formula & case & functional & remark & standard-state Gibbs free energy change (25 °C) [kJ/mol] \\
\hline
aqueous conversion of [Bi(C3H4N2)2(H2O)6]³⁺ (distorted dodecahedral, singlet, ligand bound by 2 ring N, protonated at ring N ×2) to [Bi(C3H4N2)2(H2O)5]³⁺ (pentagonal bipyramidal, singlet, ligand bound by 2 ring N, protonated at ring N ×2) & balanced by liquid water; ligand, in any protonation state: pyrazole & PBE0-D3(BJ)/SMD//B3LYP-D4 with no outer waters & not checked against measurements & -8.6 \\
aqueous conversion of [WO(C6H4O2)2(OH)]⁻ (distorted octahedral, singlet, ligand bound by 4 phenolic O) to [WO2(C6H4O2)(C6H6O2)(OH)]⁻ (octahedral, singlet, ligand bound by 2 phenolic O and 1 phenolic OH, protonated at coordinated phenolic O and phenolic O) & balanced by liquid water; ligand, in any protonation state: catecholate & ωB97M-V/SMD//B3LYP-D4 with no outer waters & not checked against measurements & 15.9 \\
aqueous conversion of [Hf(C6H12NO3)(OH)(H2O)2] (capped octahedral, singlet, ligand bound by 3 alcohol O and 1 amine N) to [Hf(C6H13NO3)(OH)2] (octahedral, singlet, ligand bound by 2 alcohol O, 1 alcohol OH and 1 amine N, protonated at coordinated alcohol O) & balanced by liquid water; ligand, in any protonation state: triethanolamine & ωB97M-V/SMD//B3LYP-D4 with no outer waters & not checked against measurements & 1.8 \\
aqueous conversion of [Bi(C2H4NO2)(OH)(H2O)3]⁺ (pentagonal pyramidal, singlet, ligand bound by 1 amine N and 1 carboxyl O) to [Bi(C2H4NO2)(OH)(H2O)2]⁺ (square pyramidal, singlet, ligand bound by 1 amine N and 1 carboxyl O) & balanced by liquid water; ligand, in any protonation state: glycinate & ωB97M-V/SMD//B3LYP-D4 with no outer waters & not checked against measurements & -4.7 \\